DFT results

2×1-reconstructed Si(100) with both atoms of each dimer terminated by one H apiece, reaction Si-H* + HfCp2Cl2 → Si-Hf(C5H5)Cl2* + CpH (HfCp2Cl2 = dichlorobis(cyclopentadienyl)hafnium), 1.18 nm² surface unit cell by r2SCAN+rVV10 -> final-state (FS) bond length of the new Hf–Si bond 2.70 Å